We ran RPBE on LiCaPb2 (#216) (on the lattice of LiCaIn2) and found that its lowest optical phonon frequency at Γ (imaginary shown as negative) is 87.01 1/cm.
When NaSbTe2 (#166) (+1.2% uniaxial strain along [0001]) is calculated with CHGNet 0.3.0 (machine-learned potential), the mean atomic volume is 32 Å3/atom.
We ran DFT (r2SCAN) on NaLiBa2P2 (#189) (remark: doubtful: it includes the strain energy of another functional's geometry) and found that its formation energy per atom is -1.0 eV/atom.
We ran HSEsol on Ba3In2O6 (I4/mmm) and found that its theoretical lowest direct bandgap is 2.773 eV.